MnNiRuGa (F-43m); r2SCAN+rVV10; volume: 12.6 Å³ per atom
F$_6$LiV$_2$ (P312); r2SCAN+U; formation energy: -3.15 eV per atom
CoF (P1); r2SCAN+U; largest atomic moment: 2.40 μB; magnetisation: 0.00 T; lead of parallel spins over the best other order: -2 meV per magnetic atom
Co2SeCl2 (I-4m2); r²SCAN; volume: 23.5 Å³ per atom